Calculated properties

| formula | symmetry | case | functional | remark | result |
|---|---|---|---|---|---|
| baddeleyite-type hafnium oxide | - | nearest-neighbor H$_{i}$–F$_{i}$ pair, spin-1/2 center with charge -1 and roughly C1 symmetry | r2SCAN on HSE06 geometries | this charge is never the stable one | total fluorine spin population 0.00 electrons; total hydrogen spin population 0.01 electrons; total hafnium spin population 0.65 electrons; total oxygen spin population 0.33 electrons |
| alpha-quartz SiO2 | P3221 | F on O's site next to P on Si's site, charge +1, spin 1/2, about C1 symmetry | hybrid DFT (HSE06) | this charge is never the stable one | total fluorine spin population 0.00 electrons; total oxygen spin population 0.42 electrons; total phosphorus spin population 0.57 electrons; total silicon spin population 0.01 electrons |
| cubic indium oxide | - | nearest-neighbor Mg$_{In}$–F$_{O}$ pair, q = +1, S = 1/2, 6-fold coordinated In site with a mean O–In distance of 2.18 Å, approximate C1 symmetry | r2SCAN on HSE06 geometries | - | total fluorine spin population 0.00 electrons; total indium spin population -0.03 electrons; total magnesium spin population 0.00 electrons; total oxygen spin population 1.03 electrons |
| IGZO | P2/m, no. 10 | nearest-neighbor F$_{i}$–Sn$_{Ga}$ pair, Ga/Zn order: rows, defect charge: +1, electron spin S: 1/2, approx. point group: Cs | PBEsol on HSE06 geometries | - | total fluorine spin population 0.03 electrons; total gallium spin population -0.01 electrons; total indium spin population 0.00 electrons; total oxygen spin population 0.95 electrons; total tin spin population 0.00 electrons; total zinc spin population 0.03 electrons |